Q: What does DFT (r2SCAN) give for orthorhombic BaIn3Ga (Cmcm, orthorhombic) (remark: metallic, and in good metals electrons carry most of the heat)?
A: The ratio of bulk modulus to shear modulus is 1.80, the longitudinal acoustic velocity is 3.40 km s⁻¹, the transverse speed of sound is 1.92 km s⁻¹, the mean acoustic wave velocity is 2.14 km s⁻¹, the θD is 209 K and the κL,min is 0.44 W m⁻¹ K⁻¹.

Task: estimate the r²SCAN+rVV10 result for monoclinic CaSe2 (C2/c, monoclinic).
Answer: single-crystal elastic constant C44 32.5 GPa, single-crystal elastic constant C55 11.0 GPa, single-crystal elastic constant C66 32.0 GPa, single-crystal elastic constant C15 1.7 GPa, single-crystal elastic constant C25 6.1 GPa and single-crystal elastic constant C35 1.8 GPa

Q: What does hybrid DFT (HSE06) give for monoclinic KPb2SbCl8 (P2/m, monoclinic)?
A: The calculated energy gap is 3.10 eV.

Q: What does r²SCAN+rVV10 give for triclinic C13H11CuN3O2S (P-1, triclinic)?
A: The hole mass along an axis tilted 22° from [11−1] is 24 m0 and the hole mass along an axis tilted 9° from [1−10] is 50 m0.

Q: What does r²SCAN+U give for orthorhombic MgMnF4 (Cmmm, orthorhombic)?
A: The E_f is -3.39 eV/atom.

Q: What does DFT (r2SCAN) give for orthorhombic CuPdSnS4 (Imma, orthorhombic)?
A: The single-crystal elastic constant C44 is 47.3 GPa, the single-crystal elastic constant C55 is 47.0 GPa and the single-crystal elastic constant C66 is 16.5 GPa.

Task: estimate the r²SCAN+rVV10 result for monoclinic C6H4Cl2CuN2S (P2_1/m, monoclinic).
Answer: single-crystal elastic constant C11 30.9 GPa, single-crystal elastic constant C12 10.7 GPa, single-crystal elastic constant C13 10.4 GPa, single-crystal elastic constant C22 69.3 GPa, single-crystal elastic constant C23 16.7 GPa and single-crystal elastic constant C33 30.8 GPa

Q: What does DFT (r2SCAN) give for Sc2PdCuAl4 (Amm2)?
A: The occupation n_3p per Al atom is 2.4 and the EF-referenced center of mass of the occupied Al 3p partial DOS is -3.19 eV.